First-principles data

[DFT-PBEsol] Cu2S2SiTe2Zn (space group Fmm2, no. 42): formation energy = -0.30 eV per atom
[r2SCAN+D3(BJ)] LaBr2 (space group R3m) (remark: doubtful: the average over energy may be far from the value at the Fermi level itself, and can even change the other way): density of states within about 0.2 eV of the Fermi level = 1.488 states/eV per atom
[DFT-PBEsol] GeMo4Sn3 (space group P-6m2, no. 187) (remark: without LO-TO splitting): highest zone-center phonon = 269 cm⁻¹
[DFT-HSE06] tetragonal perovskite SZO: calculated band gap = 5.24 eV
[DFT-HSE06] C4HfNbV2 (space group Cmmm, no. 65) (remark: doubtful: it includes the strain energy of another functional's geometry): formation energy = -0.57 eV per atom
[HISS+SOC] BaO8SrTe2 (space group R-3, no. 148): electron effective mass = 0.50 electron masses
[MACE-MPA-0+D3(BJ) (machine-learned potential)] In2Ga2AlAs2Sb3 (space group Cm): shear modulus (Hill average) = 23.13 GPa, Young's modulus (Hill average) = 60.74 GPa, highest zone-centre vibration of the computed cell = 316.3 cm⁻¹, energy of mixing from Ga4AlAs2Sb3 and In4AlAs2Sb3 in the Cm structure = 3.980 meV/atom, Poisson's ratio (Hill average) = 0.313, Vickers hardness (empirical estimate) = 3.493 GPa
[PET-MAD-S 1.6 (machine-learned potential)] Bi3SSb2 (space group P-3m1, no. 164): volume = 29.7 Å³ per atom